Relaxed structures from a DFT study of these cases:
- an O vacancy with added N near the interface of amorphous SiO2 on monolayer MoS2
- an O vacancy near the interface of amorphous SiO2 on monolayer MoS2

They can include metastable forms and reference structures, such as a clean host or a free molecule. Learned potentials proposed many of the starting structures, and made any amorphous part.

A periodic cell (H8Mo16NO85S32Si41, charge +1), relaxed in HSE06+D3(BJ):
183
Lattice="12.6898 0 0 0 10.9897 0 0 0 22.2049" pbc="T T T"
S 4.058 0.003 1.684
S 7.226 -0.001 1.669
S 5.648 2.748 1.681
S 8.823 2.738 1.668
S 12.004 2.741 1.664
S 2.482 2.752 1.681
S 0.903 5.491 1.68
S 4.064 5.491 1.688
S 7.23 5.48 1.672
S 10.412 5.484 1.664
S 2.491 8.24 1.708
S 5.644 8.242 1.671
S 8.823 8.239 1.657
S 11.999 8.232 1.675
S 0.899 10.985 1.683
S 10.414 10.977 1.66
Mo 0.896 1.831 3.212
Mo 4.064 1.836 3.216
Mo 7.239 1.829 3.206
Mo 10.412 1.821 3.198
Mo 2.48 4.575 3.225
Mo 5.65 4.575 3.216
Mo 8.825 4.57 3.199
Mo 11.998 4.574 3.203
Mo 0.889 7.318 3.213
Mo 4.075 7.32 3.222
Mo 7.241 7.322 3.188
Mo 10.402 7.317 3.193
Mo 2.478 10.079 3.228
Mo 5.647 10.074 3.212
Mo 8.818 10.064 3.19
Mo 11.997 10.064 3.206
S 0.884 0.003 4.748
S 4.069 0.01 4.744
S 5.659 2.745 4.749
S 8.831 2.74 4.732
S 12.001 2.746 4.706
S 0.886 5.489 4.748
S 7.246 5.496 4.736
S 10.402 5.491 4.722
S 5.673 8.236 4.734
S 8.816 8.231 4.718
S 11.985 8.23 4.735
S 7.242 10.986 4.734
S 10.394 10.972 4.707
S 2.473 2.741 4.751
S 4.073 5.49 4.758
S 2.48 8.236 4.75
O 11.012 1.437 7.083
O 4.486 9.471 7.386
H 4.339 8.529 7.466
H 10.6 0.709 7.554
O 10.818 4.041 7.636
O 9.554 9.063 7.641
N 0.603 2.908 7.688
H 11.956 6.976 7.747
H 10.11 8.267 7.671
O 11.033 6.721 7.783
O 7.093 9.837 7.92
Si 11.625 2.666 7.963
Si 5.573 10.098 8.421
O 5.239 0.676 8.551
Si 10.765 5.329 8.618
Si 8.319 9.09 8.683
O 3.084 2.162 8.763
Si 1.512 2.381 9.029
O 9.27 5.401 9.197
O 7.895 7.608 9.159
Si 4.523 1.83 9.424
O 5.487 3.116 9.402
O 11.348 2.312 9.546
O 6.573 5.409 9.471
O 0.873 0.961 9.594
O 11.961 5.199 9.686
Si 7.966 6.146 9.808
O 5.491 9.364 9.846
O 8.696 9.917 10.006
O 1.263 3.497 10.217
Si 5.498 4.487 10.249
O 4.011 5.097 10.204
Si 12.12 1.122 10.339
O 11.15 10.813 10.307
O 1.632 6.083 10.358
Si 0.556 4.898 10.613
O 3.731 7.615 10.602
O 4.364 1.473 10.989
Si 3.119 6.187 10.976
Si 4.508 8.932 11.036
Si 9.66 10.751 10.961
O 9.076 1.275 11.077
O 3.404 10.08 11.285
O 8.072 6.068 11.418
O 5.819 4.35 11.833
O 12.447 1.485 11.881
O 10.527 5.974 11.956
Si 3.709 0.476 12.069
O 9.124 3.67 12.173
O 0.161 5.002 12.194
Si 8.582 2.154 12.343
O 5.436 8.735 12.346
O 6.964 2.155 12.396
Si 9.122 5.287 12.358
O 0.697 10.071 12.436
O 9.682 10.101 12.449
O 2.339 1.122 12.607
O 3.093 5.978 12.585
O 12.485 7.61 12.693
Si 0.802 0.664 12.797
Si 11.865 6.127 12.843
Si 6.043 3.313 13.041
O 4.762 0.095 13.241
Si 0.651 8.775 13.396
Si 5.757 9.832 13.505
O 7.284 10.316 13.493
O 2.162 8.218 13.63
O 9.052 1.321 13.668
O 4.656 2.79 13.689
Si 8.839 10.69 13.718
O 8.877 5.594 13.912
Si 2.744 6.744 13.967
O 0.372 0.886 14.328
O 6.857 3.95 14.296
O 11.417 5.968 14.395
O 1.586 5.991 14.835
O 4.108 6.853 14.842
O 0.028 9.292 14.812
O 5.465 9.144 14.923
Si 9.93 6.04 15.045
O 9.37 10.069 15.094
Si 4.074 2.869 15.202
O 2.807 3.829 15.196
O 9.373 7.48 15.503
Si 0.266 10.75 15.485
O 3.627 1.418 15.734
Si 4.776 7.974 15.789
Si 6.766 3.719 15.896
Si 1.786 4.818 15.935
O 5.194 3.487 16.207
Si 9.255 8.915 16.212
O 7.586 2.386 16.346
O 9.95 5.027 16.301
O 1.659 10.725 16.29
O 0.498 3.942 16.422
O 11.794 0.226 16.462
O 3.622 8.65 16.697
O 7.391 4.941 16.766
O 5.91 7.406 16.817
Si 2.672 0.832 16.891
O 7.851 9.137 17.019
O 10.508 8.954 17.217
O 2.417 5.459 17.289
O 9.608 1.135 17.482
Si 8.861 4.916 17.49
O 1.854 2.016 17.616
Si 8.361 2.104 17.75
Si 11.156 0.854 17.791
Si 0.605 3.04 17.789
Si 6.657 8.413 17.866
O 3.586 0.051 17.965
Si 3.827 9.447 18.09
O 11.958 2.217 18.151
O 8.949 3.52 18.296
O 9.164 6.117 18.503
O 5.426 9.322 18.466
H 6.752 0.818 18.651
Si 11.121 9.127 18.697
O 12.638 8.557 18.767
O 7.359 1.522 18.877
Si 2.091 5.261 18.874
O 0.992 4.059 18.989
O 11.219 10.731 18.984
O 2.712 8.862 19.107
O 7.392 7.816 19.177
H 4.055 4.303 19.296
O 1.476 6.59 19.525
Si 8.861 7.255 19.606
Si 1.303 8.19 19.585
O 3.45 4.932 19.691
O 10.067 8.345 19.667
O 8.775 6.652 21.106
O 1.018 8.691 21.101
H 8.067 6.03 21.274
H 1.773 8.678 21.692

A periodic cell (H8Mo16NO85S32Si41, charge +2, net moment 1 μB), relaxed in HSE06+D3(BJ):
183
Lattice="12.6898 0 0 0 10.9897 0 0 0 22.2049" pbc="T T T"
S 5.616 2.747 1.575
S 8.786 2.74 1.566
S 11.964 2.743 1.556
S 2.446 2.75 1.566
S 0.865 5.495 1.565
S 4.032 5.494 1.578
S 7.196 5.484 1.577
S 10.374 5.489 1.563
S 2.458 8.236 1.585
S 5.612 8.242 1.57
S 8.787 8.243 1.565
S 11.961 8.232 1.567
S 0.863 10.985 1.571
S 4.029 10.988 1.569
S 7.195 10.988 1.569
S 10.373 10.979 1.556
Mo 0.857 1.833 3.095
Mo 4.027 1.833 3.099
Mo 7.203 1.828 3.102
Mo 10.376 1.822 3.088
Mo 2.442 4.576 3.103
Mo 5.612 4.574 3.108
Mo 8.791 4.572 3.096
Mo 11.961 4.578 3.088
Mo 0.859 7.325 3.095
Mo 4.035 7.324 3.111
Mo 7.205 7.325 3.091
Mo 10.367 7.32 3.091
Mo 2.446 10.071 3.104
Mo 5.611 10.074 3.103
Mo 8.783 10.068 3.093
Mo 11.959 10.066 3.09
S 0.852 0.001 4.625
S 4.029 0.007 4.626
S 2.441 2.744 4.63
S 5.616 2.741 4.634
S 8.799 2.739 4.626
S 11.96 2.75 4.597
S 0.853 5.491 4.626
S 4.029 5.489 4.64
S 7.208 5.493 4.628
S 10.375 5.49 4.619
S 2.443 8.24 4.636
S 5.629 8.24 4.626
S 8.786 8.236 4.618
S 11.957 8.236 4.621
S 7.204 10.986 4.629
S 10.371 10.978 4.604
O 10.993 1.443 7.084
O 4.517 9.544 7.301
H 10.61 0.677 7.519
H 4.216 8.649 7.462
O 9.551 9.058 7.613
N 0.626 2.75 7.709
O 10.921 4.051 7.654
H 10.119 8.273 7.665
O 11.089 6.724 7.825
H 11.989 7.04 7.929
O 7.101 9.832 7.915
Si 11.603 2.629 8.012
Si 5.58 10.099 8.409
O 5.279 0.677 8.615
Si 10.802 5.332 8.656
Si 8.326 9.079 8.677
O 3.106 2.132 8.855
Si 1.543 2.346 9.134
O 7.929 7.588 9.144
O 9.292 5.374 9.191
Si 4.568 1.825 9.5
O 5.507 3.124 9.454
O 6.593 5.404 9.512
O 0.855 0.934 9.62
O 11.334 2.281 9.583
O 11.982 5.186 9.735
Si 7.994 6.136 9.82
O 5.44 9.283 9.779
O 8.699 9.903 10.001
O 1.259 3.486 10.26
Si 5.526 4.49 10.315
O 4.037 5.097 10.277
O 11.14 10.785 10.339
Si 12.104 1.09 10.387
O 1.651 6.06 10.411
Si 0.567 4.892 10.681
O 3.707 7.612 10.694
Si 4.518 8.931 11.045
Si 9.642 10.731 10.984
O 9.065 1.258 11.1
O 4.422 1.482 11.065
Si 3.128 6.171 11.055
O 3.439 10.103 11.29
O 8.118 6.072 11.426
O 12.454 1.459 11.917
O 5.857 4.351 11.896
O 10.557 5.965 11.993
Si 3.732 0.476 12.118
O 9.139 3.662 12.185
O 0.176 4.987 12.257
O 5.496 8.775 12.321
Si 8.596 2.148 12.374
Si 9.147 5.279 12.382
O 6.978 2.15 12.455
O 0.729 10.057 12.484
O 9.666 10.077 12.467
O 2.349 1.129 12.612
O 3.082 5.944 12.658
O 12.513 7.601 12.748
Si 0.824 0.652 12.838
Si 11.882 6.124 12.9
Si 6.063 3.308 13.109
O 4.749 0.075 13.311
Si 0.679 8.766 13.454
Si 5.78 9.829 13.527
O 7.292 10.353 13.531
O 9.096 1.316 13.688
O 2.188 8.204 13.691
Si 8.854 10.69 13.747
O 4.666 2.803 13.756
O 8.888 5.584 13.933
Si 2.754 6.725 14.039
O 0.412 0.883 14.37
O 6.886 3.923 14.368
O 11.423 5.967 14.444
O 1.593 5.996 14.926
O 4.128 6.822 14.897
O 5.517 9.087 14.92
O 0.054 9.297 14.863
Si 9.929 6.028 15.08
O 9.386 10.057 15.116
Si 4.095 2.869 15.276
O 2.863 3.875 15.322
O 9.364 7.463 15.544
Si 0.276 10.758 15.535
O 3.602 1.422 15.778
Si 4.813 7.954 15.817
Si 6.802 3.679 15.966
Si 1.805 4.839 16.041
Si 9.261 8.908 16.237
O 5.237 3.427 16.289
O 9.956 5.005 16.327
O 7.644 2.358 16.416
O 1.643 10.741 16.385
O 11.78 0.246 16.48
O 0.53 3.937 16.513
O 3.664 8.67 16.704
O 7.408 4.91 16.838
O 5.936 7.395 16.862
Si 2.68 0.839 16.962
O 7.864 9.143 17.051
O 10.521 8.947 17.237
O 2.39 5.508 17.408
Si 8.89 4.896 17.534
O 9.629 1.093 17.619
O 1.894 2.025 17.724
Si 8.395 2.093 17.835
Si 11.192 0.832 17.851
Si 0.631 3.036 17.879
Si 6.681 8.41 17.903
O 3.611 0.046 18.015
Si 3.853 9.44 18.111
O 11.993 2.191 18.229
O 9.002 3.511 18.357
O 9.203 6.107 18.535
O 5.445 9.306 18.513
H 6.74 0.867 18.727
O 12.679 8.485 18.736
Si 11.17 9.085 18.699
O 7.37 1.549 18.963
Si 2.09 5.261 18.991
O 11.321 10.682 19.019
O 0.988 4.06 19.089
O 2.72 8.838 19.104
O 7.436 7.822 19.211
H 4.072 4.315 19.331
Si 8.902 7.249 19.626
Si 1.327 8.173 19.615
O 1.501 6.578 19.711
O 10.122 8.325 19.699
O 3.459 4.897 19.781
O 8.803 6.633 21.128
O 1.056 8.727 21.13
H 8.127 5.962 21.231
H 0.913 9.673 21.183
